Crystal	Symmetry	System	Functional	net magnetic moment μ [Bohr magnetons per atom]
hexagonal ZrMn$_6$Al$_3$As$_3$	P$\bar{6}$m2	+4.5% biaxial strain parallel to (0001), zero out-of-plane strain	PBEsol	0.95